Calculated properties

GGA-PBE predicts that Nb₃Rh (space group Pm3̄n, No. 223) has a density of 9.20 g/cm³, an energy above competing phases of -71 meV/atom, a cohesive energy of 6.96 eV/atom and a states at Fermi level of 0.70 per eV per atom.